Computed values

r²SCAN+rVV10 predicts that the reaction [C6H5S]* + Hf(NMe2)4 → NMe2* + [C6H5S]Hf(NMe2)3* (Hf(NMe2)4 = tetrakis(dimethylamido)hafnium) at a full inhibitor layer of benzenethiol (bound by PhSH → C6H5S* + ½ H2; 1.9 per nm²) on Ru(0001) (clean surface) (surface cell area 1.57 nm²) (remark: not checked against measurements; from a constrained structure, not a true saddle) has a transition-state energy (relative to the separated reactants) of 0.58 eV and an activation barrier (from the adsorbed state) of 1.48 eV. optB88-vdW//r²SCAN+rVV10 predicts that the reaction MoO2(acac)2 → C10H13MoO6* + H* (by C-H scission, on the surface's metal atoms; MoO2(acac)2 = bis(acetylacetonato)dioxomolybdenum) at a full inhibitor layer of aniline (bound by aniline → C6H6N* + ½ H2; 4.5 per nm²), less one molecule per cell, on bare TiN(100) surface (surface cell area 1.78 nm²) (remark: not checked against measurements; from a constrained structure, not a true saddle; other bonds change too) has a transition-state energy (relative to the separated reactants) of 0.00 eV and a shift of the transition-state energy by the inhibitor (inhibited less uninhibited surface, each at its best site) of 3.83 eV. optB88-vdW//r²SCAN+rVV10 predicts that the reaction [C7H5O2]* + HfCl4 → Cl* + [C7H5O2]HfCl3* at a full inhibitor layer of benzoic acid (bound by PhCOOH → C7H5O2* + ½ H2; 5.4 per nm²) on bare Cu(111) (1.48 nm² cell) (remark: not checked against measurements; an inhibitor lifts off the surface, over an unknown barrier; from a constrained structure, not a true saddle; includes a rearrangement of the surface; the top may be a constrained point on the way into the layer) has a transition-state energy (relative to the separated reactants) of 1.36 eV. optB88-vdW//r²SCAN+rVV10 gives the reaction [C4H9S]* + MoO2Cl2 → Cl* + [C4H9S]MoO2Cl* at a full inhibitor layer of butanethiol (bound by BuSH → C4H9S* + ½ H2; 6.1 per nm²) on W(110) (clean surface) (surface cell area 1.48 nm²) (remark: not checked against measurements; the top may be a constrained point on the way into the layer) a transition-state energy (relative to the separated reactants) of 1.78 eV. HSE06-D3(BJ)//r²SCAN+rVV10 gives the reaction O-H* + HfCl4 → O-HfCl3* + HCl at a full inhibitor layer of aniline (bound by aniline + OH* → C6H6N* + H2O; 3.3 per nm²), less one molecule per cell, on hydroxylated hexagonal La2O3(0001), with 10.0 OH per nm² (1.20 nm² cell) (remark: not checked against measurements; from a constrained structure, not a true saddle; the slab has a lower form; the surface has many forms, and lower ones may exist; the true top may be higher) a transition-state energy (relative to the separated reactants) of -1.40 eV, an activation barrier (from the adsorbed state) of 0.56 eV and a shift of the transition-state energy by the inhibitor (inhibited less uninhibited surface, each at its best site) of 1.34 eV. HSE06-D3(BJ)//r²SCAN+rVV10 gives the reaction SiH3Cl → SiH3* + Cl* (with one of the surface's OH pulled off it and onto the Si in the product's settled form, so that the unit has no bond to the surface) on amorphous Al2O3 with 7.2 OH per nm² (1.11 nm² cell) (remark: r2SCAN+rVV10 missed its lab check on barriers; a lower path may exist; one patch of a glass that a learned potential made; the slab has a lower form) a transition-state energy (relative to the separated reactants) of 0.12 eV. rev-vdW-DF2//r²SCAN+rVV10 predicts that the reaction O-H* + MoCl5 → O-MoCl4* + HCl at a full inhibitor layer of benzoic acid (bound by PhCOOH + OH* → C7H5O2* + H2O; 3.4 per nm²), less one molecule per cell, on a-SiO2 with an OH site density of 4.1 sites/nm² (surface cell area 1.45 nm²) (remark: not checked against measurements; one patch of a glass that a learned potential made; the slab has a lower form) has a transition-state energy (relative to the separated reactants) of 0.50 eV, an activation barrier (from the adsorbed state) of 1.67 eV, a shift of the transition-state energy by the inhibitor (inhibited less uninhibited surface, each at its best site) of 0.81 eV, a reaction energy (from the separated reactants to the adsorbed products) of 0.20 eV and a reaction energy (from the separated reactants to the separated products) of 0.22 eV. rev-vdW-DF2//r²SCAN+rVV10 gives the reaction O-[C6H11]* + HfCl4 → O-HfCl3* + [C6H11]Cl* at a full inhibitor layer of 3-hexyne (bound by hexyne + H* → C6H11*; 2.8 per nm²), less one molecule per cell, on Co native oxide surface model: wurtzite CoO(0001), 5.7 OH/nm², all bridging (surface cell area 1.40 nm²) (remark: not checked against measurements; an unconfirmed saddle; this method nearly closes the oxide's gap) a transition-state energy (relative to the separated reactants) of 0.09 eV and an activation barrier (from the adsorbed state) of 2.68 eV. rev-vdW-DF2//r²SCAN+rVV10 predicts that the reaction MoF6 → MoF4* + F* + F* at a full inhibitor layer of aniline (bound by aniline → C6H6N* + ½ H2; 2.6 per nm²) on Mo(110) (clean surface) (surface cell area 1.54 nm²) (remark: not checked against measurements; the inhibitors move aside, over an unknown barrier) has a transition-state energy (relative to the separated reactants) of -0.38 eV and a reaction energy (from the separated reactants to the adsorbed products) of -1.79 eV. optB88-vdW//r²SCAN+rVV10 predicts that the reaction Hf(NMe2)4 → HfC8H24N4(H)* (in which the surface's O-H bond parts, with what it took from the surface in brackets; Hf(NMe2)4 = tetrakis(dimethylamido)hafnium) at a full inhibitor layer of isopropanol (bound by iPrOH + OH* → C3H7O* + H2O; 5.0 per nm²) on a-HfO2 with an OH site density of 6.7 sites/nm² (surface cell area 1.19 nm²) (remark: not checked against measurements; one patch of a glass that a learned potential made) has a transition-state energy (relative to the separated reactants) of 1.16 eV and an activation barrier (from the adsorbed state) of 2.16 eV. optB88-vdW//r²SCAN+rVV10 gives the reaction C2H3O2* + H2 → AcOH + H* at a full inhibitor layer of acetic acid (bound by AcOH → C2H3O2* + ½ H2; 7.2 per nm²) on Pt(111) (clean surface) (surface cell area 1.67 nm²) (remark: r2SCAN+rVV10 missed its lab check on layers' densities and losses) a transition-state energy (relative to the separated reactants) of 0.33 eV, a largest barrier from a minimum on the path itself of 0.25 eV, a reaction energy (from the separated reactants to the adsorbed products) of -0.53 eV, a reaction energy (from the separated reactants to the separated products) of 0.09 eV and a desorption energy of the gaseous product of 0.63 eV. HSE06-D3(BJ)//r²SCAN+rVV10 predicts that the reaction Si-H* + Ru(PhEt)(Et-chd) → Si-Ru(Et-chd)(PhEt·H)* (Ru(PhEt)(Et-chd) = (1-ethyl-1,4-cyclohexadiene)(ethylbenzene)ruthenium) on 4H-SiC(0001), with one H on each top Si atom (0.98 nm² cell) (remark: r2SCAN+rVV10 missed its lab check on barriers; a higher saddle may lie on the way; a lower path may exist; on the hexagonally stacked one of this polytype's two terraces) has a transition-state energy (relative to the separated reactants) of 1.49 eV. rev-vdW-DF2//r²SCAN+rVV10 gives the reaction Ru(EtCp)2 → Ru(EtCp)* + EtCp* (Ru(EtCp)2 = bis(ethylcyclopentadienyl)ruthenium) at a full inhibitor layer of (dimethylamino)trimethylsilane (bound by SiMe3(NMe2) → SiC5H14N* + ½ H2; 2.0 per nm²), less one molecule per cell, on Rh(111) (clean surface) (surface cell area 0.99 nm²) (remark: not checked against measurements; from a constrained structure, not a true saddle; its electronic state is in doubt; r2SCAN+rVV10's magnetism here may be an artefact) a transition-state energy (relative to the separated reactants) of 0.22 eV and a shift of the transition-state energy by the inhibitor (inhibited less uninhibited surface, each at its best site) of 2.31 eV. optB88-vdW//r²SCAN+rVV10 gives the reaction N-H* + Hf(NMe2)4 → N-Hf(NMe2)3* + HNMe2 (Hf(NMe2)4 = tetrakis(dimethylamido)hafnium) at a full inhibitor layer of (3-aminopropyl)triethoxysilane (bound by APTES → SiC9H22NO3* + H*; 1.7 per nm²) on a-Si3N4 surface bearing 4.3 NH2 groups and 4.3 NH groups per nm² (surface cell area 1.16 nm²) (remark: not checked against measurements; an unconfirmed saddle; its edge-sharing tetrahedra may be unusually reactive; one patch of a glass that a learned potential made; the reference layer relaxed to a lower form; the slab has a lower form) a transition-state energy (relative to the separated reactants) of -0.17 eV, an activation barrier (from the adsorbed state) of 1.10 eV and a shift of the transition-state energy by the inhibitor (inhibited less uninhibited surface, each at its best site) of 0.77 eV. r²SCAN+rVV10 predicts that the reaction O-H* + RuO4 → O-RuO3(OH)* on Si0.5Ge0.5(100) carrying OH on the Si and H on the Ge of each dimer, alternately on either side of the row (surface cell area 1.22 nm²) (remark: this method missed its lab check on barriers; a lower path may exist; one random arrangement of the alloy) has a transition-state energy (relative to the separated reactants) of -0.35 eV. optB88-vdW//r²SCAN+rVV10 predicts that the reaction O-[C3H9Si]* + MoCl5 → O-MoCl4* + [C3H9Si]Cl at a full inhibitor layer of (dimethylamino)trimethylsilane (bound by SiMe3(NMe2) + H* → SiC3H9* + C2H7N; 3.4 per nm²), less one molecule per cell, on Si(100)-(2×1) surface with one OH and one H per dimer and all OH groups aligned on one side of the row (surface cell area 1.18 nm²) (remark: not checked against measurements; an unconfirmed saddle; its electronic state is in doubt) has a transition-state energy (relative to the separated reactants) of 0.78 eV. HSE06-D3(BJ)//r²SCAN+rVV10 predicts that the reaction [C2H3O2]* + HfCl4 → Cl* + [C2H3O2]HfCl3* at a full inhibitor layer of acetic acid (bound by AcOH + OH* → C2H3O2* + H2O; 4.5 per nm²), less one molecule per cell, on hydroxylated m-ZrO2(-111) with 4.5 × 10¹⁴ bridging OH/cm² (surface cell area 1.33 nm²) (remark: not checked against measurements; a higher saddle may lie on the way; an unconfirmed saddle) has a transition-state energy (relative to the separated reactants) of -2.30 eV and an activation barrier (from the adsorbed state) of 0.22 eV.